Computed values

* Al(CH₃)₂Cl* → Al(CH₃)Cl* + CH₃* over NiAl(110) terminated by Al and Ni, CO precoverage 8.5 nm⁻², in-plane cell area 0.94 nm²: harmonic transition-state theory on r²SCAN+rVV10//rev-vdW-DF2 (remark: the same calculation in rev-vdW-DF2 missed its lab check on clean surfaces' barriers; the barrier may be too high, as the path starts above the reactants' lowest state; may be too fast, as any rise to the separated fragments isn't counted) log10 kf(200 °C) in s⁻¹ 3.9, log10 kf(300 °C) in s⁻¹ 5.4, log10 kf(400 °C) in s⁻¹ 6.4
* monoclinic hafnium oxide (P2₁/c), substitutional S on the O site complexed with a H interstitial defect, charge 0, spin 1/2, on the O site with 3 Hf at a mean 2.08 Å, about C1 symmetry, nucleus: Hf with 6 O at 2.05 to 2.26 Å, 1 H at 2.36 Å and 1 S at 2.57 Å, 2.36 Å from the atom with the most spin: hybrid DFT (HSE06) (remark: this charge is never the stable one; the isotropic part lacks core polarization) smallest-magnitude principal value of the ¹⁷⁷Hf hyperfine tensor -7.56 MHz, principal component of A(¹⁷⁷Hf) with the second-largest magnitude -8.40 MHz, principal component of A(¹⁷⁷Hf) with the largest absolute value -9.94 MHz
* hydroxylated α-cristobalite SiO₂(101) (single silanols, 4.9 OH/nm²), reaction O-Al(OiPr)2* + H2O → O-Al(OH)(OiPr)* + iPrOH (co-reactant's ligand exchange; following O-H* + Al(OiPr)3 → O-Al(OiPr)2* + iPrOH; the grafted Al is bonded to one O and one OH of the surface), in-plane supercell area of 1.63 nm²: transition-state theory on r²SCAN+rVV10 (remark: this method missed its lab check on barriers; the products lie above the transition state) log10 of the first-order rate constant in s⁻¹ for barrier crossing from the adsorbed state at 100 °C 9.7, log10 of the first-order rate constant in s⁻¹ for barrier crossing from the adsorbed state at 200 °C 10.3, log10 of the first-order rate constant in s⁻¹ for barrier crossing from the adsorbed state at 300 °C 10.7, log10 of the first-order rate constant in s⁻¹ for barrier crossing from the adsorbed state at 400 °C 11.0
* bulk solid Fe(C₆H₄NS)(C₅H₅), crystalline molecular solid, Pnma symmetry, primitive-cell Z = 4: r²SCAN-D4//rev-vdW-DF2 (remark: the same calculation in rev-vdW-DF2 missed its lab check on differences between like compounds; melting and decomposition are ignored; this method overstates metal-organics' vapor pressures, on average over tenfold) log10 of the vapor pressure in Pa at 25 °C -0.5, log10 of the vapor pressure in Pa at 75 °C 1.8, log10 of the vapor pressure in Pa at 125 °C 3.6, log10 of the vapor pressure in Pa at 175 °C 4.9, sublimation temperature T_sub at a vapour pressure of 1 mmHg 356 K
* diamond cubic silicon, Rh interstitial defect, charge +1, spin 1, about Td symmetry, nucleus: Si with 4 Si at 2.35 Å, 4.75 Å from the atom with the most spin, mean of 4 alike: r²SCAN on HSE06 geometries (remark: the isotropic part lacks core polarization) isotropic HFCC of ²⁹Si 0.87 MHz, axial component b of the ²⁹Si hyperfine tensor (A∥ = a + 2b) -0.04 MHz
* reaction Hf(cyclo[CCHCHCHCH])Cp(NH)Cl* → Hf(cyclo[CCHCHCHCH])CpCl* + NH* on Hf/N-terminated HfN(100): RPBE//rev-vdW-DF2 (remark: this method puts whole depositions too far uphill) energy of reaction with all species adsorbed separately 1.21 eV
* α-Al2O3 (R-3c), C on Al's site next to a vacancy of O, net spin 0 μB at charge +1 and 1 μB at charge 0, in a metastable form at charge 0: HISS (remark: one charge is never the lowest (negative U); such barriers missed their lab check, and real ones can be far lower) Marcus barrier for electron capture in charge state +1 0.77 eV, classical hole capture barrier at charge 0 from the configuration coordinate diagram 2.10 eV, Marcus activation energy for hole capture by the defect in charge state 0 1.99 eV
* silicon carbide (F-43m), tantalum on the silicon sublattice at the Si-core Lomer dislocation, Burgers vector 1/2⟨110⟩, line along ⟨110⟩, glide plane (001), core structure: 5/7 ring, one defect per 12.3 Å of line: DFT (r2SCAN) (remark: the crystal between the cell's cores is strongly sheared) nearest-neighbor distance of Ta in bulk, q = +1 2.02 Å, net charge on the tantalum atom from Löwdin population analysis, for the bulk defect with total charge +1 1.25 e
* gaseous ZrClI, name: chloroiodozirconium: G0W0@ωB97X-D3(BJ)//ωB97X-D3(BJ) (remark: not checked against measurements) electron binding energy of occupied level 1, numbered downward from the highest with degenerate levels taken together 7.6 eV, electron binding energy of occupied level 2, numbered downward from the highest with degenerate levels taken together 8.0 eV, electron binding energy of occupied level 3, numbered downward from the highest with degenerate levels taken together 10.1 eV, electron binding energy of occupied level 4, numbered downward from the highest with degenerate levels taken together 10.8 eV, electron binding energy of occupied level 5, numbered downward from the highest with degenerate levels taken together 12.0 eV, electron binding energy of occupied level 6, numbered downward from the highest with degenerate levels taken together 12.9 eV
* clean Ru(0001) surface, band of the bend of CH bonded to two C and Ru (mixed with the C-C stretch of CH bonded to two C and Ru; the 4th highest in wavenumber of 6 such; one mode per cell) at the reacting site before the step C5H5* → C5H4* + H* (earlier: Cp is adsorbed alone), in-plane cell area of 1.0 nm²: rev-vdW-DF2 (remark: not checked against measurements) IR band intensity per simulation cell (electric field along the surface normal) 0.0 km/mol
* α-gallium nitride, substitutional Cd on the Ga site complexed with substitutional Mg on the Ga site, total magnetic moment 1 μB for q = -1 and 0 μB for q = -2: hybrid DFT (HSE06) (remark: the pair isn't bound at some charges; from an extrapolated curve; such barriers missed their lab check, and real ones can be far lower) classical hole capture barrier at charge -2 from the configuration coordinate diagram 0.39 eV
* the reaction SiHOC(CH3)(CHC(CH3)(O))* → SiOC(CH3)(CHC(CH3)(O))* + H* on Rh(100): rev-vdW-DF2 (remark: not checked against measurements) energy of reaction with all species adsorbed separately -0.41 eV
* amorphous Ga-Zn oxide (Ga:Zn = 1:2), Zn atom (bonded to 4 O; 2.83 Å from the defect) at interstitial H (charge -1; as a hydroxyl; nearest metals Zn at 2.5 Å, Ga at 2.5 Å, Zn at 2.6 Å, Ga at 2.7 Å and Zn at 2.8 Å): HSE06 on r²SCAN geometries (remark: such values missed their lab check; a learned potential made the glass; it may ionize in a larger cell; metals trap two of the electrons, and in HSE06 such forms are almost never as stable as charge +1) C_Q(⁶⁷Zn) 21.5 MHz
* Al₇GaN₈ (Cm), substitutional Mn on the Ga site, ordered phase of the alloy: r²SCAN with HSE06 band edges (remark: this method missed its lab check on levels) ZPL energy for hole capture by the -1 charge state 2.63 eV, Franck-Condon shift dFC for capture of a hole by a center of charge -1 0.70 eV, mean phonon energy Eph for capture of a hole by the -1 charge state 75 meV, Huang–Rhys factor S (lower bound, hole capture, q = -1) 9.4, crossing-point barrier for nonradiative multiphonon hole capture by the center in charge state -1 1.33 eV, emission bandwidth at 300 K for hole capture by a center of charge -1 0.57 eV
* (10-10) surface of AlN with one NH₂ group bonded to each outermost aluminum and one hydrogen atom to each outermost nitrogen, band of the antisymmetric Al-N stretch of N bonded to three Al and Hf (3 modes per cell) at the reacting site after the step N-H* + N-Hf(NH2)3* → (N)2Hf(NH2)2* + NH3 (earlier: HfCl4 binds at N-H and loses Cl as HCl, then NH3 replaces the grafted group's Cl with NH2, releasing HCl (three times)), in-plane cell area of 0.9 nm²: DFT (PBEsol) (remark: not checked against measurements; the product may have lower forms) IR band intensity per simulation cell (electric field along the surface normal) 130 km/mol
* a-InGaZnO₄ (6.9 OH/nm²), band of the Ga-O stretch of O bonded to Ga and Si (mixed with the symmetric Si-O stretch of O bonded to Ga and Si; the lower in wavenumber of 2 such; one mode per cell) at the reacting site after the step O-H* + O-SiMe2(NMe2)* → (O)2SiMe2* + HNMe2 (earlier: SiMe2(NMe2)2 binds at O-H and loses NMe2 as HNMe2), in-plane cell area of 1.2 nm²: r²SCAN+rVV10 (remark: such values missed their lab check in r2SCAN+rVV10; one small patch, and a learned potential made the glass; the product may have lower forms) ν̃_harm 525 1/cm, harmonic frequency with H replaced by D 508 1/cm
* the reaction HCOOH* → CHOH* + O* on Mo(110) precovered with 1.1 PhMe per nm², 1.75 nm² cell: harmonic transition-state theory on RPBE//rev-vdW-DF2 (remark: any barrier to entering the layer is left out) log10 of the unblocked reaction probability per gas-surface encounter at 300 °C (no blocking by the layer) -3.9
* a rearranged form of bare monoclinic ZrO2(001), after replacing 5.6 O per nm² by S, 1.07 nm² cell: r²SCAN+rVV10 (remark: a rebuilt layer, which a real surface needn't reach; from a provisional projection) mean S-Zr ICOHP for added sulfur bonded to 2 Zr -4.67 eV, mean S-Zr bond order (ICOBI) for added S bonded to 2 Zr 0.94
* cristobalite-like germanium diselenide (I-42d), substitutional Ga on the Ge site, atoms exchanged with reservoirs of the pure elements: hybrid DFT (HSE06) (remark: not checked against measurements) defect formation energy of the +1 charge state for EF at the valence band edge -0.18 eV
* bare Co(0001) surface, ordered monolayer of the sulfonic acid C6H6O3S (R-SO3H → RSO3* + ½ H2, R = phenyl), molecular coverage 3.17 nm⁻², 1 per periodic cell: r²SCAN+rVV10 on rev-vdW-DF2 geometries (remark: not checked against measurements) SAM formation energy per molecule vs the unfunctionalized surface and gas-phase precursor (negative if exothermic) -1.71 eV, Φ_bare 5.11 eV